{"formula": "Cd2Zn2SeTe3", "sg": "P3m1", "xc": "r²SCAN", "heat of formation [eV atom⁻¹]": -0.56}
{"formula": "Hf2ZrN2", "sg": "R3m", "xc": "PET-MAD-S 1.6 (machine-learned potential)", "remark": "without LO-TO splitting", "highest-frequency Γ mode without LO–TO splitting [cm-1]": 572}